DFT results

[DFT-r2SCAN] InHfRuO6 (space group P42nm): effective mass of holes in the a–b plane = 2.8 m₀, effective mass of holes in the c direction = 9.4 m₀
[DFT-r2SCAN] CaYAu2 intermetallic (space group Amm2): spectral reflectance R(λ) at 450 nm = 47 %, spectral reflectance R(λ) at 550 nm = 57 %, spectral reflectance R(λ) at 633 nm = 60 %, spectral reflectance R(λ) at 650 nm = 62 %
[r2SCAN+U] ScCrNbO6 (scandium chromium niobium oxide) (space group P-31c): ΔE_hull = 104 meV atom⁻¹, density = 4.76 g/cm³
[r2SCAN+rVV10] C8H9BrOS (space group P-1): band-gap shift per unit pressure = -146 meV/GPa, calculated band gap volume deformation potential = 1.68 eV, calculated dE_g^dir/d ln V = 1.96 eV, bulk modulus (K) = 11.6 GPa
[r2SCAN+rVV10] Tl2PbBe2F8 (thallium lead beryllium fluoride) (space group R-3m): electron effective mass for density of states calculations = 4.2 m₀, effective density of states at the conduction band edge at 300 K = 2.2e+20 cm^-3, energy difference between the first and second conduction bands = 0.70 eV, effective mass (holes) = 4.5 m₀, hole DOS mass mdh = 14 m₀, VB effective density of states at 300 K = 1.3e+21 cm^-3
[DFT-r2SCAN] PbYbF7 (lead ytterbium fluoride) (space group P21): electric field gradient Vzz at Pb = -6.06 ×10²¹ V/m², lead electric field gradient (EFG) asymmetry parameter = 0.77
[DFT-r2SCAN] NbWIrPt intermetallic (space group Pmmm): average interband ε₂ between 800 and 2500 nm = 26
[r2SCAN+U] Ga2V2O7 (gallium vanadium oxide) (space group C2/c): VB effective density of states at 300 K = 1.1e+20 cm^-3, spacing between the uppermost valence band and the next one of like spin = 0.00 eV, E_VBM − E_VBM(opposite spin) = 2.38 eV
[r2SCAN+U] V2MgBa2Si4O14 (space group P1): elastic modulus c11 = 193 GPa, elastic modulus c12 = 59.1 GPa, elastic modulus c13 = 34.9 GPa, elastic modulus c22 = 182 GPa, elastic modulus c23 = 39.9 GPa, elastic modulus c33 = 114 GPa
[DFT-r2SCAN] Ag2Au8Sb (silver gold antimonide) (space group P4/mmm): CIELAB lightness L* = 87, a* = -2, b* = 9, C*ab = 9
[r2SCAN+rVV10] C26H28CdN4O8 (space group P-1): band-gap shift per unit pressure = -121 meV/GPa, calculated band gap volume deformation potential = 2.26 eV, calculated dE_g^dir/d ln V = 2.33 eV, bulk modulus (K) = 18.6 GPa
[r2SCAN+rVV10] CdSn2F6·6H2O (space group P-1): elastic modulus c44 = 5.2 GPa, elastic modulus c55 = 9.5 GPa, elastic modulus c66 = 5.9 GPa, elastic modulus c14 = 1.1 GPa, elastic modulus c15 = -0.6 GPa, elastic modulus c16 = 3.9 GPa
[DFT-r2SCAN] TiMoAl6 intermetallic (space group P4/mmm): CIELAB lightness L* = 76, a* = 0.00, b* = -5, C*ab = 5
[DFT-r2SCAN] Sc6Cu5Zn intermetallic (space group Cmmm): ħω_p = 4.51 eV, root-mean-square Fermi velocity = 4.65 ×10⁵ m/s, ρ0λ product = 11.8 ×10⁻¹⁶ Ω m², lowest free-carrier plasma energy = 4.33 eV, ωp,max = 4.66 eV, ρ0λ along the best axis = 11.3 ×10⁻¹⁶ Ω m²
[r2SCAN+rVV10] Cs4TlCa3Br12 (cesium thallium calcium bromide) (space group Im-3m): 5p-projected electron count per Cs site in the occupied bands = 6.0, occupied Cs 5p band center relative to the valence band maximum = -7.89 eV, 6s-projected electron count per Tl site in the occupied bands = 1.5, occupied Tl 6s band center relative to the valence band maximum = -4.83 eV, 6p-projected electron count per Tl site in the occupied bands = 1.2, 4p-projected electron count per Br site in the occupied bands = 5.7
[DFT-r2SCAN] ZnPtIrO6 (space group P-31c): me* (∥ ab) = 5.6 m₀, electron effective mass along the c axis = 7.8 m₀